With r2SCAN meta-GGA, we obtain for Si₃N₄ (P6₃/m) (isostructural with β-Si₃N₄, [10-11] tensile strain under uniaxial stress conditions) a length of the most stretched Si–N bond at 12.5% tensile strain of 1.833 Å, a length of the most stretched Si–N bond at 15% tensile strain of 1.865 Å, a length of the most stretched Si–N bond at 17.5% tensile strain of 1.903 Å, a length of the most stretched Si–N bond at 20% tensile strain of 1.949 Å, a length of the most stretched Si–N bond at 22.5% tensile strain of 2.005 Å and a length of the most stretched Si–N bond at 24% tensile strain of 2.075 Å.